Task: estimate the r2SCAN+rVV10 with HSE06 band edges result for a vertical PtS2/MoSeS heterostructure of monolayers (remark: this method failed a lab check: barrier for holes).
Answer: band offset VBM(MoSeS) − VBM(PtS2) 0.595 eV

Task: estimate the r2SCAN+rVV10 with HSE06 band edges result for a vertical WSSe/HfSe2 heterostructure of monolayers (remark: this method failed a lab check: barrier for holes).
Answer: band offset VBM(HfSe2) − VBM(WSSe) -0.625 eV

Task: estimate the r2SCAN+rVV10 with HSE06 band edges result for a vertical ZrS2/PtTeS heterostructure of monolayers (remark: this method failed a lab check: barrier for holes).
Answer: band offset VBM(PtTeS) − VBM(ZrS2) 0.497 eV

Task: estimate the r2SCAN+rVV10 with HSE06 band edges result for GaS on HfS2 (remark: this method failed a lab check: barrier for holes).
Answer: band offset VBM(HfS2) − VBM(GaS) -0.0453 eV